DFT results

A (100) slab of AlBaMgPt2 in I-4m2, tetragonal (8.6 Å thick) was studied in PBEsol, where its work function equals 3.38 eV.
Within PBEsol, a (001) film of LaIrGe (about 10 Å thick (on the ordered crystal's own axes), with Sc for the outermost La) is found to have a work function of 4.21 eV.
The (100) surface of LaRh2P2 in I4/mmm (8.3 Å film) was studied in HSE06, where its work function equals 4.05 eV.
A (100) slab of AsAuSn in C2, monoclinic (13.3 Å thick) was studied in r2SCAN, where its work function equals 4.97 eV.